Calculated properties

formula & symmetry & case & method & remark & Fermi contact hyperfine coupling a_iso of ¹⁷O [MHz] & ¹⁷O anisotropic hfi parameter (A∥ − a)/2 [MHz] & quadrupolar coupling constant χ of oxygen-17 [MHz] & atomic spin population (Voronoi partitioning) [electrons] \\
\hline
α-quartz SiO2 & P3221 & Hf on Si's site next to a vacancy of O, charge +1, spin 1/2, about C1 symmetry, nucleus: O with 1 Si at 1.62 Å and 1 Hf at 1.88 Å, 4.02 Å from the atom with the most spin & DD-PBE0 on HSE06 geometries & this charge is never the stable one & -2.91 & -0.50 & -3.22 & 0.002 \\